Calculated properties

crystal; case; functional; remark; result
OH-terminated m-ZrO₂(-111) (4.5 bridging OH nm⁻²); "Hf atom (in C11H24HfN3; bonded to 3 N and 5 C, and to O of the surface) of reacted HfCp(NMe2)3 (turned into C11H24HfN3 (with H from the slab, on O)), adsorbate coverage of 0.75 per nm²"; PBEsol ΔSCF on r²SCAN+rVV10 geometries; "not checked against measurements; other products may be lower; less sure for a transition metal in a compound"; core-level Hf 4f7/2 binding-energy shift (relative to Hf bonded to 3 N and 5 C in gaseous HfCp(NMe2)3) 0.02 eV
gas-phase reaction VCl3(NHMe) → VCl3 + NHMe; -; r²SCAN-D4//PBE0-D3(BJ); not checked against measurements; bond dissociation enthalpy at 298 K 295.3 kJ/mol
wz-GaN:Zn,Si with 16.7% Zn and 16.7% Si as percentages of all cation sites; film orientation (0001), -2% biaxial strain, Ga₃₂Zn₈Si₈N₄₈ simulation cell, one quasi-random structure; r²SCAN+rVV10; -; "effective coordination number of Ga 3.9; mean bond length of Ga 1.917 Å; effective coordination number of Zn 3.9; mean bond length of Zn 1.985 Å; effective coordination number of Si 3.9; mean bond length of Si 1.757 Å"
the transition state of the gas-phase oxygen transfer MoCp2 + N2O → MoOCp2 + N2; triplet path; ωB97X-D3(BJ); -; "magnitude of the imaginary frequency 536 cm-1; total Hirshfeld charge on the first reactant's atoms 0.40 e; net spin population on the first reactant's atoms 1.02"
clean α-Al₂O₃(0001) surface with an adsorbed Mo_3 cluster; unreacted with the surface; rev-vdW-DF2; "the same calculation in r2SCAN+rVV10 missed its lab check; the flat form isn't level"; energy of the heaped or upright form less the flat-lying form 0.20 eV
t-ZrO₂ (space group P42/nmc) co-doped with 6.25% La and 6.25% Gd on cation sites plus 3.12% compensating V_O per O site; fully relaxed Zr₂₈La₂Gd₂O₆₂ supercell, one special quasi-random structure; LDA; the same calculation in r2SCAN+rVV10 missed its lab check; "mean static permittivity (at fixed strain) 32.3; lowest principal static permittivity (at fixed strain) 25.3; middle principal static permittivity (at fixed strain) 32.0; highest principal static permittivity (at fixed strain) 39.7"
PH₂(ads) on CoSi(100) with Co/Si termination; -; rev-vdW-DF2; this method missed its lab check; formation energy (against PH3(g) and H2(g)) -1.24 eV
SiH₃N(CH₃)₂* decomposition to SiH₂N(CH₃)₂* + H* on the Si termination of C49-TiSi₂(021) in the a < c < b cell setting; -; r²SCAN+rVV10//rev-vdW-DF2; "not checked against measurements; the surface itself rearranges"; reaction energy (each species adsorbed separately) -0.48 eV
gas-phase dissociation SiF(OMe)3 → SiF(OMe)2 + OCH3; -; PBE0-D3(BJ)//ωB97X-D3(BJ); not checked against measurements; bond dissociation energy at 0 K 5.02 eV
In-Zn-O in the amorphous phase (In:Zn at. ratio 1:3); "O atom (bonded to 1 In and 3 Zn; 3.94 Å from the defect) at an O vacancy (charge 0; the missing O was bonded to 1 In and 3 Zn; nearest metals Zn at 1.7 Å, Zn at 1.9 Å, In at 2.2 Å, Zn at 2.4 Å and Zn at 3.1 Å)"; LAK on r²SCAN geometries; "such values missed their lab check; a learned potential made the glass; it may ionize in a larger cell"; quadrupole coupling C_Q of ¹⁷O 1.42 MHz
Ge-doped polar orthorhombic Hf₀.₅Zr₀.₅O₂ (Pca2₁) with Ge on 6.25% of cation sites; epitaxial constraint: polar phase (001), biaxial strain -1%, orientation of lowest energy for this phase, 1 SQS, Hf₁₅Zr₁₅Ge₂O₆₄; LDA; not checked against measurements; "shortest edge of the pseudocubic cell 4.927 Å; middle edge of the pseudocubic cell 5.037 Å; longest edge of the pseudocubic cell 5.162 Å"
dried amorphous SiO2, with strained, exposed Si and 1.4 free OH per nm²; "O atom (bonded to C and Hf; one of 2 alike) of intact adsorbed Hf(OMe)4, coverage 0.69 per nm²"; HSE06 ΔSCF on r²SCAN+rVV10 geometries; "not checked against measurements; one small patch, and a learned potential made the glass; the surface is metastable, as it has a lower form; at best metastable, as a reacted form is lower"; core-level O 1s binding-energy shift (relative to O bonded to C and Hf in gaseous Hf(OMe)4) 1.06 eV
CH₃NH₂* → CH₃NH* + H* on Si-terminated HfSi(210) (b < c < a); -; optB88-vdW//rev-vdW-DF2; the same calculation in rev-vdW-DF2 missed its lab check; "activation barrier from the adsorbed reactant 1.16 eV; energy of the transition state relative to the gas-phase reactant -0.37 eV"
single layer of SnS-type GeSe; under +4% uniaxial strain along the armchair direction, zigzag lattice constant fixed, relaxed from a polar initial structure; HSE06 on r²SCAN+rVV10 geometries; not checked against measurements; "valence band maximum relative to the vacuum above (at 0.76 of the way from Γ to X) -5.412 eV; conduction band minimum relative to the vacuum above (at 0.75 of the way from Γ to Y) -3.202 eV"
amorphous InGaZnO₄ bearing 6.9 OH groups per square nanometer; Cl atom (bonded to Ga of the surface) of reacted Si2Cl6 (split into Cl5Si2 (on O) and Cl (on Ga)), adsorbate coverage of 0.86 per nm²; r²SCAN ΔSCF on r²SCAN+rVV10 geometries; "its lab check passed, but had no case like this; one small patch, and a learned potential made the glass; the surface is metastable, as it has a lower form; other products may be lower"; core-level Cl 2p3/2 binding energy (from the vacuum level of the adsorbate-free surface, calibrated to one measured line) 203.52 eV
•C≡Si_3 centre near the polar-face 4H-SiC/SiO₂ interface; 0.9 Å inside 4H-SiC from interface 2, SiO₂/4H-SiC on the (000-1) C face; HSE06; "one site in one model; one charge is only metastable; this method failed its lab check"; "vertical level above valence band of 4H-SiC (charge +1 to 0) 0.31 eV; relaxation energy after the vertical transition (charge +1 to 0) 0.45 eV; mass-weighted displacement ΔQ between the charge states (+1/0) 1.1 amu^½ Å"